Computed values

Crystal, Space group, Case, Theory, Remark, Mean outward shift of the defect site's first shell of neighbours [Å], Largest shift of a host atom [Å]
Ag₃LiO₂, No. 72, "V_Li× defect, 24-atom cell", PBE, -, 0.238, 0.308
MgNbO₆Ta, No. 113, "Nb_Ta× defect, 36-atom cell", PBEsol, -, -0.003, 0.006
CsNiCl3, P63/mmc, "neutral Cs vacancy, 30-atom cell", PBEsol, -, 0.030, 0.053
PdSeTe, No. 156, "V_Pd× defect, 27-atom cell", PBEsol, -, 0.241, 0.375
TaRu3, Pm-3m, "neutral Ru vacancy, 32-atom cell", PBEsol, -, -0.018, 0.034
MgW, No. 65, "V_W× defect, under -1.5% of biaxial strain in the (001) plane, 36-atom cell", PBEsol, -, -0.032, 0.221
Ba₂CoO₄, No. 62, "V_O× defect (3-fold site), 28-atom cell", PBEsol, not the ground state, 0.261, 1.124
GePd₆Si₂, No. 143, "V_Si× defect (site 1 of 2), 27-atom cell", PBEsol, -, 0.051, 0.284
germanium(IV) nitride (Ge₃N₄), No. 220, "V_N× defect, 28-atom cell", PBEsol, -, -0.093, 0.127
anatase HfO2, I41/amd, "neutral O vacancy, 30-atom cell", r2SCAN, -, -0.013, 0.040
ordered Cd₀.₅Zn₀.₅Se₀.₂₅Te₀.₇₅, No. 25, "V_Zn× defect, 32-atom cell", PBE, -, -0.126, 0.194
Ni7Sn4, P-6m2, "neutral Sn vacancy (8-fold site), 33-atom cell", PBE, -, 0.093, 0.132
molybdenum digermanide (MoGe₂), No. 62, "V_Ge× defect (8-fold site), 24-atom cell", PBE, -, -0.071, 0.225
titanium mononitride (TiN), No. 139, "V_N× defect, under +0.75% of biaxial strain in the (001) plane, 54-atom cell", PBEsol, -, 0.092, 0.097
half-Heusler titanium cobalt antimonide, -, "V_Co× defect, 24-atom cell", r2SCAN, -, -0.036, 0.051
TiWAl6, C2/m, "neutral Al vacancy (next to 8 Al, 2 Ti and 2 W), 24-atom cell", r2SCAN, -, -0.021, 0.101